Relaxed structures from a DFT study of interstitial B at the metastable form of the coincidence interface of C54 TiSi2(001) with N-terminated wurtzite AlN(000-1)

They can include metastable forms and reference structures, such as a clean host or a free molecule. Learned potentials proposed many of the starting structures, and made any amorphous part.

A periodic cell (Al36BN36Si54Ti27), relaxed in r2SCAN with the first 30 atoms held:
154
Lattice="9.5153 0 0 4.7153 8.2648 0 0.8578 1.5843 25.1035" pbc="T T T"
N 3.264 2.288 20.747
N 4.846 5.055 20.742
N 11.171 5.067 20.727
N 8.016 5.071 20.821
N 9.573 7.799 20.839
N 6.41 7.801 20.876
N 6.425 2.31 20.958
N 9.617 2.317 20.951
N 12.746 7.788 20.97
Al 4.761 3.267 21.393
Al 11.278 3.281 21.377
Al 6.401 5.943 21.395
Al 12.765 5.861 21.38
Al 9.617 5.959 21.353
Al 7.999 8.756 21.404
Al 8.016 3.275 21.486
Al 11.121 8.715 21.503
Al 14.354 8.726 21.539
Si 3.304 4.128 23.579
Ti 5.778 2.685 23.942
Si 5.774 5.519 23.864
Si 10.285 5.495 23.869
Si 7.996 9.505 23.86
Ti 10.445 2.698 23.997
Si 8.1 3.957 23.974
Ti 8.064 6.863 24.004
Ti 12.829 6.898 23.989
Si 5.597 8.288 24.005
Si 10.604 8.311 23.977
Si 12.884 9.576 24.112
Si 3.609 1.786 0.903
Ti 10.81 3.177 0.852
Si 1.365 0.448 0.965
Si 6.066 0.435 1.008
Si 8.413 1.784 1.012
Ti 6.042 3.183 0.962
Si 3.702 4.575 0.957
Si 8.462 4.575 0.973
Si 5.979 5.92 0.993
Si 10.76 5.914 1.002
Ti 8.392 7.307 0.953
Ti 13.167 7.308 1.1
Si 3.717 0.46 3.08
Si 1.251 1.804 3.075
Si 6.019 1.789 3.117
Ti 3.674 3.162 3.09
Ti 8.419 3.19 3.123
Si 10.836 4.533 3.075
Si 6.073 4.57 3.113
Si 3.617 5.874 3.144
Si 8.37 5.922 3.105
Ti 6.016 7.319 3.114
Ti 10.784 7.301 3.124
Si 8.458 0.461 3.153
Ti 2.482 1.105 5.225
Si 4.881 2.486 5.234
Si 9.645 2.49 5.239
Si 2.441 3.825 5.208
Si 7.192 3.854 5.239
Ti 4.843 5.234 5.248
Ti 9.604 5.228 5.215
Si 7.249 6.644 5.24
Si 12.007 6.646 5.234
Si 4.793 7.995 5.243
Si 9.539 7.976 5.227
Ti 7.235 1.109 5.254
Ti 11.991 5.231 7.304
Si 9.611 6.622 7.337
Ti 4.895 1.064 7.38
Ti 9.661 1.109 7.393
Si 2.524 2.488 7.359
Si 7.241 2.502 7.366
Si 4.883 3.843 7.359
Si 9.586 3.864 7.37
Ti 7.193 5.262 7.37
Si 4.803 6.67 7.359
Si 7.166 7.969 7.378
Si 11.957 7.972 7.42
Si 3.61 4.404 9.337
Si 3.707 1.813 9.445
Si 8.383 1.841 9.386
Si 10.812 5.881 9.385
Si 5.974 6.223 9.418
Ti 10.761 3.11 9.529
Si 8.451 4.599 9.461
Ti 6.085 3.185 9.557
Ti 8.316 7.241 9.572
Si 10.701 8.451 9.563
Ti 13.131 7.289 9.698
Si 6.067 8.655 9.73
B 4.753 5.315 10.777
Ti 4.246 3.233 11.512
Ti 9.62 5.658 11.515
Si 9.344 0.816 11.589
Si 6.899 1.002 11.562
Ti 8.278 3.226 11.56
Si 6.8 5.378 11.605
Si 8.13 8.858 11.558
Si 12.548 5.706 11.795
Si 11.278 3.625 11.931
N 6.433 5.924 13.385
N 7.98 8.732 13.4
N 14.358 8.727 13.401
N 11.192 8.777 13.353
N 4.808 3.211 13.532
N 8.05 3.203 13.62
N 9.608 6.021 13.563
N 12.77 6.012 13.574
N 11.163 3.244 13.702
Al 6.407 7.76 13.937
Al 6.428 2.342 14.018
Al 4.848 5.041 14.02
Al 8.046 5.043 14.024
Al 9.611 7.837 13.974
Al 12.758 7.848 14.011
Al 3.255 2.298 14.073
Al 9.592 2.276 14.104
Al 11.151 5.116 14.137
N 6.434 2.295 15.929
N 4.847 5.067 15.927
N 8.007 5.064 15.941
N 6.403 7.805 15.86
N 12.753 7.845 15.909
N 9.597 7.855 15.892
N 3.26 2.282 15.961
N 9.607 2.27 15.985
N 11.185 5.079 16.007
Al 4.858 3.215 16.468
Al 8.015 3.216 16.49
Al 11.183 3.214 16.491
Al 6.431 5.984 16.476
Al 9.579 6.011 16.467
Al 12.781 6.009 16.482
Al 7.988 8.716 16.476
Al 14.342 8.721 16.524
Al 11.171 8.754 16.514
N 4.866 3.216 18.366
N 8.02 3.216 18.416
N 11.181 3.215 18.379
N 6.43 5.993 18.366
N 9.582 6.001 18.358
N 12.778 6.009 18.37
N 7.986 8.711 18.367
N 11.178 8.739 18.428
N 14.336 8.726 18.434
Al 3.266 2.295 18.883
Al 4.846 5.062 18.882
Al 8.012 5.067 18.922
Al 11.178 5.071 18.857
Al 9.578 7.814 18.944
Al 6.436 2.311 18.997
Al 9.613 2.306 18.996
Al 6.412 7.807 18.977
Al 12.757 7.809 19.019

A periodic cell (Al36BN36Si54Ti27), relaxed in r2SCAN with the first 30 atoms held:
154
Lattice="9.5153 0 0 4.7153 8.2648 0 0.8578 1.5843 25.1035" pbc="T T T"
N 3.264 2.288 20.747
N 4.846 5.055 20.742
N 11.171 5.067 20.727
N 8.016 5.071 20.821
N 9.573 7.799 20.839
N 6.41 7.801 20.876
N 6.425 2.31 20.958
N 9.617 2.317 20.951
N 12.746 7.788 20.97
Al 4.761 3.267 21.393
Al 11.278 3.281 21.377
Al 6.401 5.943 21.395
Al 12.765 5.861 21.38
Al 9.617 5.959 21.353
Al 7.999 8.756 21.404
Al 8.016 3.275 21.486
Al 11.121 8.715 21.503
Al 14.354 8.726 21.539
Si 3.304 4.128 23.579
Ti 5.778 2.685 23.942
Si 5.774 5.519 23.864
Si 10.285 5.495 23.869
Si 7.996 9.505 23.86
Ti 10.445 2.698 23.997
Si 8.1 3.957 23.974
Ti 8.064 6.863 24.004
Ti 12.829 6.898 23.989
Si 5.597 8.288 24.005
Si 10.604 8.311 23.977
Si 12.884 9.576 24.112
Si 3.629 1.792 0.906
Ti 10.826 3.183 0.854
Si 3.717 4.578 0.95
Si 6.079 0.445 1.004
Si 1.381 0.453 0.959
Si 8.429 1.791 1.011
Ti 6.058 3.192 0.959
Si 8.476 4.582 0.97
Si 5.996 5.93 0.993
Si 10.774 5.92 1.002
Ti 8.407 7.315 0.952
Ti 13.181 7.314 1.096
Si 3.76 0.466 3.077
Si 8.512 0.462 3.146
Si 1.299 1.808 3.078
Si 6.062 1.8 3.106
Ti 3.719 3.171 3.086
Ti 8.466 3.195 3.119
Si 10.882 4.538 3.077
Si 6.121 4.577 3.107
Si 3.68 5.882 3.135
Si 8.417 5.931 3.106
Ti 6.066 7.327 3.111
Ti 10.834 7.307 3.117
Ti 2.542 1.114 5.228
Ti 7.292 1.123 5.229
Si 4.936 2.509 5.229
Si 9.704 2.497 5.237
Si 2.502 3.838 5.215
Si 7.25 3.862 5.236
Ti 4.904 5.238 5.243
Ti 9.656 5.238 5.218
Si 12.057 6.614 5.205
Si 7.303 6.651 5.237
Si 4.862 7.999 5.242
Si 9.606 7.99 5.211
Ti 4.943 1.082 7.341
Ti 12.1 5.239 7.325
Si 9.664 6.647 7.338
Si 4.964 6.676 7.346
Si 12.081 7.931 7.291
Ti 9.735 1.114 7.393
Si 2.587 2.52 7.356
Si 7.335 2.518 7.351
Si 4.918 3.827 7.374
Si 9.648 3.864 7.362
Ti 7.273 5.262 7.368
Si 7.254 7.965 7.387
Si 10.774 5.781 9.343
Si 11.07 8.723 9.323
Si 3.667 1.798 9.433
Si 8.428 1.776 9.452
Ti 10.812 3.109 9.51
Si 3.83 4.601 9.477
Si 8.493 4.584 9.464
Si 6.038 6.063 9.513
Ti 13.217 7.296 9.528
Ti 6.147 3.115 9.568
Ti 8.472 7.278 9.582
Si 6.16 8.577 9.704
B 11.137 7.234 10.751
Si 9.513 0.867 11.535
Ti 4.196 3.152 11.487
Ti 8.318 3.217 11.547
Si 6.984 5.457 11.589
Ti 9.628 5.628 11.564
Si 5.889 0.776 11.71
Si 12.339 5.807 11.705
Si 8.21 8.949 11.695
Si 11.207 3.619 11.921
N 6.391 5.942 13.348
N 14.321 8.743 13.375
N 4.763 3.261 13.529
N 12.718 6.057 13.486
N 7.924 8.715 13.516
N 11.075 8.796 13.458
N 8 3.176 13.596
N 9.561 6.001 13.62
N 11.14 3.248 13.699
Al 6.371 2.372 14.043
Al 7.996 5.025 14.023
Al 4.8 5.082 13.992
Al 6.356 7.766 13.955
Al 12.704 7.885 13.978
Al 3.226 2.303 14.083
Al 9.558 2.284 14.098
Al 11.129 5.121 14.127
Al 9.523 7.804 14.07
N 6.397 2.31 15.947
N 4.806 5.091 15.907
N 7.963 5.056 15.943
N 6.357 7.806 15.88
N 12.717 7.858 15.889
N 3.234 2.292 15.974
N 9.576 2.278 15.982
N 11.167 5.083 16.003
N 9.555 7.842 15.958
Al 4.823 3.236 16.47
Al 7.984 3.217 16.501
Al 11.158 3.22 16.491
Al 6.395 5.987 16.48
Al 9.548 5.995 16.474
Al 12.75 6.026 16.482
Al 7.947 8.723 16.488
Al 14.305 8.726 16.524
Al 11.138 8.76 16.519
N 4.846 3.227 18.368
N 8.003 3.216 18.423
N 11.162 3.218 18.381
N 6.411 5.994 18.369
N 9.563 5.992 18.365
N 12.76 6.017 18.37
N 7.963 8.717 18.379
N 11.161 8.744 18.433
N 14.314 8.73 18.435
Al 3.25 2.299 18.882
Al 4.829 5.068 18.885
Al 7.995 5.066 18.924
Al 11.163 5.072 18.858
Al 9.559 7.813 18.938
Al 6.418 2.315 18.996
Al 9.598 2.308 18.998
Al 6.393 7.809 18.977
Al 12.74 7.815 19.022

A periodic cell (Al36BN36Si54Ti27), relaxed in r2SCAN with the first 30 atoms held:
154
Lattice="9.5153 0 0 4.7153 8.2648 0 0.8578 1.5843 25.1035" pbc="T T T"
N 3.264 2.288 20.747
N 4.846 5.055 20.742
N 11.171 5.067 20.727
N 8.016 5.071 20.821
N 9.573 7.799 20.839
N 6.41 7.801 20.876
N 6.425 2.31 20.958
N 9.617 2.317 20.951
N 12.746 7.788 20.97
Al 4.761 3.267 21.393
Al 11.278 3.281 21.377
Al 6.401 5.943 21.395
Al 12.765 5.861 21.38
Al 9.617 5.959 21.353
Al 7.999 8.756 21.404
Al 8.016 3.275 21.486
Al 11.121 8.715 21.503
Al 14.354 8.726 21.539
Si 3.304 4.128 23.579
Ti 5.778 2.685 23.942
Si 5.774 5.519 23.864
Si 10.285 5.495 23.869
Si 7.996 9.505 23.86
Ti 10.445 2.698 23.997
Si 8.1 3.957 23.974
Ti 8.064 6.863 24.004
Ti 12.829 6.898 23.989
Si 5.597 8.288 24.005
Si 10.604 8.311 23.977
Si 12.884 9.576 24.112
Ti 10.829 3.209 0.849
Si 3.628 1.821 0.902
Ti 8.411 7.342 0.949
Si 1.382 0.48 0.959
Si 6.083 0.471 1.007
Si 8.432 1.818 1.011
Ti 6.062 3.218 0.963
Si 3.721 4.607 0.958
Si 8.483 4.61 0.968
Si 10.778 5.949 1.002
Si 5.999 5.954 0.994
Ti 13.186 7.342 1.102
Si 3.749 0.502 3.071
Si 1.283 1.844 3.068
Si 6.048 1.832 3.12
Ti 3.705 3.203 3.09
Ti 8.447 3.233 3.117
Si 6.102 4.61 3.117
Si 10.867 4.571 3.07
Si 8.396 5.969 3.101
Ti 10.819 7.341 3.125
Ti 6.046 7.362 3.11
Si 8.49 0.504 3.153
Si 3.654 5.917 3.152
Ti 2.529 1.166 5.214
Si 4.927 2.562 5.236
Si 9.691 2.555 5.219
Si 2.489 3.904 5.209
Si 7.244 3.922 5.242
Ti 9.646 5.296 5.199
Si 7.288 6.713 5.238
Si 12.046 6.693 5.244
Si 4.839 8.049 5.24
Si 9.579 8.035 5.22
Ti 7.279 1.175 5.257
Ti 4.889 5.302 5.262
Si 2.576 2.551 7.327
Si 9.617 3.945 7.324
Ti 12.051 5.295 7.341
Si 9.662 6.681 7.327
Ti 4.942 1.131 7.356
Ti 9.709 1.183 7.365
Si 7.289 2.575 7.376
Si 4.901 3.912 7.38
Ti 7.238 5.337 7.378
Si 4.899 6.762 7.377
Si 12.027 8.034 7.402
Si 7.213 8.062 7.396
Si 3.793 1.917 9.389
Si 8.486 1.918 9.395
Ti 10.88 3.283 9.408
Si 8.505 4.639 9.448
Si 10.842 6.03 9.419
Si 3.824 4.713 9.479
Si 5.98 6.1 9.526
Ti 8.403 7.291 9.542
Si 10.795 8.577 9.495
Ti 6.116 3.246 9.581
Ti 13.183 7.45 9.686
Si 6.052 8.71 9.673
B 2.281 1.865 10.889
Ti 4.117 3.21 11.481
Ti 9.634 5.644 11.541
Si 6.894 0.991 11.586
Ti 8.312 3.216 11.566
Si 6.979 5.432 11.572
Si 8.114 8.679 11.649
Si 9.293 0.811 11.671
Si 12.369 5.555 11.698
Si 11.016 3.513 11.946
N 6.41 5.901 13.345
N 11.169 8.747 13.361
N 14.331 8.665 13.445
N 4.767 3.177 13.486
N 12.736 5.946 13.501
N 7.995 8.67 13.467
N 8.014 3.182 13.64
N 9.598 5.991 13.601
N 11.156 3.17 13.699
Al 6.396 2.319 14.011
Al 4.82 5.009 13.981
Al 8.026 5.018 14.024
Al 6.388 7.72 13.963
Al 9.615 7.798 14.02
Al 12.727 7.777 13.993
Al 3.248 2.245 14.104
Al 9.552 2.233 14.102
Al 11.143 5.067 14.124
N 6.41 2.27 15.927
N 4.832 5.041 15.901
N 7.987 5.042 15.943
N 6.39 7.775 15.877
N 9.591 7.825 15.923
N 12.732 7.803 15.9
N 9.586 2.241 15.987
N 3.249 2.255 15.977
N 11.176 5.037 15.999
Al 4.846 3.196 16.474
Al 7.996 3.193 16.482
Al 11.164 3.182 16.496
Al 6.413 5.955 16.478
Al 9.57 5.977 16.464
Al 12.766 5.974 16.478
Al 7.978 8.685 16.489
Al 11.164 8.728 16.518
Al 14.321 8.69 16.518
N 4.858 3.205 18.368
N 8.011 3.201 18.414
N 11.171 3.197 18.383
N 6.419 5.977 18.367
N 9.576 5.981 18.358
N 12.77 5.99 18.367
N 7.979 8.696 18.377
N 11.174 8.726 18.431
N 14.326 8.709 18.432
Al 3.259 2.281 18.884
Al 4.838 5.049 18.886
Al 8.005 5.052 18.92
Al 11.171 5.054 18.858
Al 9.573 7.798 18.942
Al 6.43 2.299 18.997
Al 9.602 2.29 18.994
Al 6.403 7.793 18.976
Al 12.751 7.794 19.018

A periodic cell (Al36BN36Si54Ti27), relaxed in r2SCAN with the first 30 atoms held:
154
Lattice="9.5153 0 0 4.7153 8.2648 0 0.8578 1.5843 25.1035" pbc="T T T"
N 3.264 2.288 20.747
N 4.846 5.055 20.742
N 11.171 5.067 20.727
N 8.016 5.071 20.821
N 9.573 7.799 20.839
N 6.41 7.801 20.876
N 6.425 2.31 20.958
N 9.617 2.317 20.951
N 12.746 7.788 20.97
Al 4.761 3.267 21.393
Al 11.278 3.281 21.377
Al 6.401 5.943 21.395
Al 12.765 5.861 21.38
Al 9.617 5.959 21.353
Al 7.999 8.756 21.404
Al 8.016 3.275 21.486
Al 11.121 8.715 21.503
Al 14.354 8.726 21.539
Si 3.304 4.128 23.579
Ti 5.778 2.685 23.942
Si 5.774 5.519 23.864
Si 10.285 5.495 23.869
Si 7.996 9.505 23.86
Ti 10.445 2.698 23.997
Si 8.1 3.957 23.974
Ti 8.064 6.863 24.004
Ti 12.829 6.898 23.989
Si 5.597 8.288 24.005
Si 10.604 8.311 23.977
Si 12.884 9.576 24.112
Si 3.62 1.814 0.896
Ti 10.82 3.204 0.853
Ti 8.403 7.336 0.948
Si 1.374 0.475 0.961
Si 6.073 0.465 0.999
Si 8.426 1.814 1.008
Ti 6.055 3.216 0.956
Si 3.713 4.604 0.951
Si 8.474 4.606 0.972
Si 10.769 5.941 0.999
Si 5.992 5.953 0.99
Ti 13.178 7.337 1.097
Si 3.725 0.497 3.068
Si 8.476 0.496 3.144
Si 1.261 1.837 3.075
Si 6.025 1.828 3.094
Ti 3.674 3.203 3.074
Ti 8.428 3.225 3.117
Si 6.078 4.607 3.106
Si 10.841 4.572 3.079
Si 3.635 5.91 3.14
Si 8.378 5.962 3.107
Ti 10.8 7.335 3.109
Ti 6.026 7.354 3.111
Ti 2.507 1.164 5.221
Ti 7.248 1.169 5.224
Si 9.666 2.548 5.233
Si 4.896 2.577 5.186
Si 2.461 3.894 5.216
Si 7.218 3.928 5.227
Ti 4.863 5.301 5.248
Ti 9.619 5.286 5.225
Si 7.26 6.703 5.247
Si 12.017 6.679 5.224
Si 4.815 8.04 5.243
Si 9.565 8.012 5.188
Ti 4.854 1.166 7.239
Si 7.271 2.573 7.324
Ti 12.028 5.298 7.343
Si 11.993 8.018 7.333
Ti 9.679 1.162 7.384
Si 2.528 2.567 7.356
Si 4.844 3.893 7.359
Si 9.611 3.921 7.372
Ti 7.205 5.315 7.376
Si 4.875 6.746 7.379
Si 9.599 6.69 7.356
Si 7.169 8.026 7.393
Si 6.059 0.589 9.266
Si 8.371 1.836 9.388
Si 3.74 1.893 9.382
Si 10.8 5.886 9.406
Ti 10.784 3.184 9.53
Ti 6.122 3.266 9.514
Si 8.488 4.641 9.474
Si 3.811 4.673 9.499
Si 5.952 6.107 9.528
Ti 8.385 7.344 9.602
Ti 13.06 7.37 9.655
Si 6.014 8.63 9.716
B 10.557 7.513 10.675
Ti 4.238 3.158 11.493
Si 9.248 0.747 11.612
Si 3.273 0.763 11.607
Ti 8.206 3.159 11.552
Si 7.009 5.458 11.573
Ti 9.682 5.617 11.589
Si 6.759 0.747 11.719
Si 12.521 5.565 11.753
Si 11.278 3.546 11.945
N 6.437 5.902 13.355
N 7.98 8.673 13.441
N 14.34 8.689 13.417
N 4.827 3.185 13.527
N 12.784 5.968 13.547
N 11.187 8.729 13.503
N 8.037 3.163 13.617
N 9.61 5.959 13.612
N 11.165 3.19 13.709
Al 6.402 7.728 13.947
Al 4.86 5.008 14.007
Al 8.033 5.001 14.035
Al 9.592 7.78 14.014
Al 9.582 2.239 14.109
Al 3.274 2.254 14.068
Al 6.424 2.312 14.06
Al 11.174 5.07 14.133
Al 12.769 7.787 14.053
N 4.851 5.042 15.923
N 7.999 5.032 15.95
N 6.396 7.778 15.873
N 9.588 7.817 15.924
N 12.759 7.805 15.94
N 9.602 2.244 15.992
N 3.266 2.257 15.965
N 6.434 2.274 15.961
N 11.194 5.045 16.01
Al 4.857 3.195 16.477
Al 8.015 3.191 16.508
Al 11.186 3.184 16.49
Al 6.428 5.959 16.484
Al 9.58 5.975 16.467
Al 12.785 5.973 16.494
Al 7.984 8.691 16.481
Al 11.169 8.723 16.521
Al 14.342 8.694 16.536
N 4.864 3.204 18.374
N 8.022 3.201 18.429
N 11.181 3.198 18.381
N 6.429 5.979 18.373
N 9.582 5.98 18.361
N 12.779 5.989 18.379
N 7.984 8.698 18.375
N 11.177 8.723 18.436
N 14.336 8.712 18.444
Al 3.266 2.281 18.883
Al 4.847 5.048 18.886
Al 8.012 5.054 18.924
Al 11.178 5.053 18.857
Al 9.576 7.798 18.941
Al 6.435 2.297 18.997
Al 9.614 2.292 18.999
Al 6.412 7.794 18.978
Al 12.756 7.794 19.019

A periodic cell (Al36BN36Si54Ti27), relaxed in r2SCAN with the first 30 atoms held:
154
Lattice="9.5153 0 0 4.7153 8.2648 0 0.8578 1.5843 25.1035" pbc="T T T"
N 3.264 2.288 20.747
N 4.846 5.055 20.742
N 11.171 5.067 20.727
N 8.016 5.071 20.821
N 9.573 7.799 20.839
N 6.41 7.801 20.876
N 6.425 2.31 20.958
N 9.617 2.317 20.951
N 12.746 7.788 20.97
Al 4.761 3.267 21.393
Al 11.278 3.281 21.377
Al 6.401 5.943 21.395
Al 12.765 5.861 21.38
Al 9.617 5.959 21.353
Al 7.999 8.756 21.404
Al 8.016 3.275 21.486
Al 11.121 8.715 21.503
Al 14.354 8.726 21.539
Si 3.304 4.128 23.579
Ti 5.778 2.685 23.942
Si 5.774 5.519 23.864
Si 10.285 5.495 23.869
Si 7.996 9.505 23.86
Ti 10.445 2.698 23.997
Si 8.1 3.957 23.974
Ti 8.064 6.863 24.004
Ti 12.829 6.898 23.989
Si 5.597 8.288 24.005
Si 10.604 8.311 23.977
Si 12.884 9.576 24.112
Ti 10.825 3.199 0.848
Si 3.626 1.811 0.902
Ti 8.406 7.332 0.949
Si 1.377 0.469 0.956
Si 6.079 0.461 1.008
Si 8.429 1.806 1.01
Ti 6.059 3.207 0.965
Si 3.716 4.597 0.957
Si 8.478 4.599 0.967
Si 5.995 5.943 0.993
Si 10.775 5.938 1.002
Ti 13.181 7.33 1.101
Si 3.746 0.489 3.071
Si 1.279 1.832 3.063
Si 6.044 1.817 3.121
Ti 3.702 3.19 3.088
Ti 8.441 3.222 3.112
Si 6.097 4.6 3.118
Si 10.867 4.557 3.07
Si 8.397 5.954 3.098
Ti 6.045 7.349 3.105
Ti 10.817 7.327 3.125
Si 8.485 0.489 3.151
Si 3.653 5.904 3.155
Ti 2.522 1.148 5.207
Si 4.918 2.545 5.24
Si 9.688 2.543 5.204
Si 2.485 3.876 5.215
Si 7.236 3.9 5.243
Ti 9.64 5.277 5.199
Si 7.281 6.684 5.23
Si 12.039 6.667 5.249
Si 4.832 8.021 5.23
Si 9.577 8.018 5.217
Ti 7.274 1.153 5.258
Ti 4.883 5.276 5.267
Ti 9.695 1.163 7.327
Si 2.587 2.521 7.336
Si 9.616 3.917 7.322
Ti 12.053 5.265 7.347
Si 9.657 6.668 7.326
Ti 4.95 1.111 7.355
Si 7.279 2.557 7.378
Si 4.899 3.876 7.401
Ti 7.232 5.317 7.374
Si 4.886 6.736 7.379
Si 7.217 8.03 7.357
Si 12.021 8.012 7.411
Si 3.811 1.846 9.415
Si 8.492 1.893 9.37
Ti 10.878 3.248 9.414
Si 8.522 4.644 9.441
Si 10.837 6.004 9.401
Si 3.822 4.661 9.511
Si 5.972 6.093 9.528
Ti 8.368 7.301 9.54
Si 10.794 8.547 9.521
Si 6.066 8.715 9.548
Ti 6.143 3.246 9.616
Ti 13.175 7.414 9.692
B 1.55 1.769 11.145
Ti 4.013 3.149 11.486
Ti 8.396 3.212 11.53
Ti 9.636 5.72 11.54
Si 6.97 1.016 11.568
Si 7.007 5.42 11.559
Si 7.913 8.844 11.594
Si 12.387 5.602 11.696
Si 14.101 8.916 11.69
Si 11.019 3.641 11.98
N 6.424 5.894 13.338
N 11.182 8.761 13.335
N 4.763 3.185 13.469
N 12.741 5.957 13.502
N 7.97 8.7 13.456
N 14.317 8.654 13.491
N 8.048 3.176 13.613
N 9.598 6.023 13.602
N 11.15 3.229 13.733
Al 6.407 2.333 13.985
Al 4.827 5.011 13.973
Al 8.04 5.018 14.016
Al 6.399 7.719 13.973
Al 9.595 7.838 13.991
Al 12.717 7.785 14.018
Al 9.572 2.238 14.128
Al 3.238 2.265 14.106
Al 11.142 5.108 14.153
N 6.416 2.282 15.911
N 4.833 5.049 15.898
N 7.993 5.045 15.937
N 6.393 7.777 15.886
N 9.588 7.845 15.909
N 12.726 7.81 15.916
N 9.591 2.247 16.003
N 3.249 2.269 15.98
N 11.175 5.063 16.02
Al 4.849 3.204 16.468
Al 7.998 3.2 16.486
Al 11.167 3.199 16.498
Al 6.417 5.957 16.478
Al 9.566 5.998 16.464
Al 12.771 5.984 16.49
Al 7.978 8.698 16.487
Al 11.158 8.741 16.516
Al 14.323 8.692 16.524
N 4.861 3.209 18.365
N 8.011 3.206 18.415
N 11.173 3.205 18.385
N 6.421 5.979 18.367
N 9.573 5.991 18.359
N 12.774 5.995 18.375
N 7.979 8.703 18.376
N 11.172 8.733 18.431
N 14.327 8.713 18.436
Al 3.26 2.287 18.882
Al 4.841 5.052 18.887
Al 8.006 5.057 18.921
Al 11.17 5.061 18.857
Al 9.572 7.806 18.943
Al 6.43 2.304 18.998
Al 9.604 2.295 18.993
Al 6.404 7.796 18.975
Al 12.75 7.799 19.019

A periodic cell (Al36BN36Si54Ti27), relaxed in r2SCAN with the first 30 atoms held:
154
Lattice="9.5153 0 0 4.7153 8.2648 0 0.8578 1.5843 25.1035" pbc="T T T"
N 3.264 2.288 20.747
N 4.846 5.055 20.742
N 11.171 5.067 20.727
N 8.016 5.071 20.821
N 9.573 7.799 20.839
N 6.41 7.801 20.876
N 6.425 2.31 20.958
N 9.617 2.317 20.951
N 12.746 7.788 20.97
Al 4.761 3.267 21.393
Al 11.278 3.281 21.377
Al 6.401 5.943 21.395
Al 12.765 5.861 21.38
Al 9.617 5.959 21.353
Al 7.999 8.756 21.404
Al 8.016 3.275 21.486
Al 11.121 8.715 21.503
Al 14.354 8.726 21.539
Si 3.304 4.128 23.579
Ti 5.778 2.685 23.942
Si 5.774 5.519 23.864
Si 10.285 5.495 23.869
Si 7.996 9.505 23.86
Ti 10.445 2.698 23.997
Si 8.1 3.957 23.974
Ti 8.064 6.863 24.004
Ti 12.829 6.898 23.989
Si 5.597 8.288 24.005
Si 10.604 8.311 23.977
Si 12.884 9.576 24.112
Si 3.625 1.811 0.902
Ti 10.826 3.2 0.853
Ti 8.408 7.334 0.949
Si 1.379 0.473 0.962
Si 6.081 0.466 1.005
Si 8.427 1.811 1.012
Ti 6.059 3.212 0.962
Si 3.718 4.599 0.953
Si 8.479 4.601 0.972
Si 5.997 5.95 0.994
Si 10.777 5.944 1
Ti 13.183 7.336 1.101
Si 3.748 0.492 3.072
Si 1.28 1.834 3.078
Si 6.046 1.824 3.11
Ti 3.702 3.197 3.082
Ti 8.448 3.223 3.123
Si 6.102 4.602 3.116
Si 10.855 4.568 3.07
Si 3.661 5.908 3.147
Si 8.395 5.958 3.104
Ti 10.818 7.332 3.12
Ti 6.046 7.352 3.114
Si 8.495 0.494 3.153
Ti 2.527 1.152 5.22
Ti 7.273 1.165 5.245
Si 9.68 2.54 5.243
Si 4.917 2.557 5.22
Si 2.485 3.92 5.187
Si 7.239 3.91 5.244
Ti 9.636 5.28 5.211
Si 7.289 6.695 5.242
Si 12.043 6.664 5.225
Si 9.581 8.015 5.213
Ti 4.891 5.288 5.262
Si 4.843 8.034 5.252
Ti 4.936 1.135 7.306
Si 2.512 2.607 7.275
Si 12.07 7.996 7.328
Ti 9.712 1.153 7.399
Si 7.278 2.552 7.37
Si 4.888 3.879 7.386
Si 9.617 3.931 7.361
Ti 7.238 5.321 7.383
Ti 12.054 5.285 7.355
Si 4.926 6.737 7.389
Si 9.663 6.68 7.353
Si 7.235 8.021 7.396
Si 3.551 1.906 9.302
Si 8.409 1.849 9.398
Si 10.836 5.948 9.445
Si 10.874 8.459 9.383
Ti 10.809 3.194 9.48
Si 8.482 4.638 9.466
Si 3.841 4.67 9.507
Si 6.014 6.122 9.543
Ti 6.1 3.16 9.579
Ti 8.448 7.372 9.617
Ti 13.162 7.397 9.677
Si 6.105 8.647 9.766
B 4.859 1.111 10.674
Ti 4.173 3.129 11.499
Si 9.339 0.806 11.622
Si 6.833 1 11.575
Ti 8.294 3.207 11.571
Si 6.972 5.428 11.589
Ti 9.639 5.571 11.567
Si 12.367 5.594 11.7
Si 7.913 8.938 11.69
Si 11.194 3.492 11.951
N 6.411 5.903 13.355
N 14.332 8.688 13.423
N 11.17 8.757 13.357
N 4.782 3.201 13.509
N 12.753 5.961 13.497
N 7.955 8.675 13.495
N 8.027 3.179 13.629
N 9.595 5.994 13.589
N 11.137 3.184 13.724
Al 6.402 2.325 14.021
Al 4.827 5.021 13.998
Al 8.024 5.02 14.028
Al 6.377 7.722 13.973
Al 9.594 7.808 13.994
Al 12.732 7.795 13.986
Al 9.557 2.236 14.122
Al 3.243 2.264 14.088
Al 11.146 5.076 14.112
N 6.414 2.277 15.931
N 7.988 5.045 15.944
N 4.832 5.05 15.912
N 6.379 7.778 15.886
N 9.588 7.831 15.908
N 12.733 7.812 15.894
N 9.584 2.245 15.999
N 3.251 2.265 15.974
N 11.177 5.051 15.993
Al 4.843 3.201 16.472
Al 7.997 3.198 16.494
Al 11.168 3.192 16.49
Al 6.413 5.961 16.485
Al 9.571 5.986 16.46
Al 12.765 5.984 16.478
Al 7.975 8.695 16.478
Al 11.16 8.731 16.513
Al 14.318 8.693 16.528
N 4.859 3.208 18.368
N 8.01 3.205 18.419
N 11.172 3.203 18.38
N 6.421 5.979 18.372
N 9.576 5.986 18.356
N 12.77 5.996 18.368
N 7.978 8.7 18.371
N 11.172 8.728 18.428
N 14.324 8.712 18.438
Al 3.259 2.285 18.881
Al 4.838 5.052 18.885
Al 8.006 5.056 18.922
Al 11.171 5.058 18.857
Al 9.571 7.802 18.94
Al 6.428 2.301 18.997
Al 9.604 2.295 18.994
Al 6.404 7.796 18.976
Al 12.748 7.797 19.02
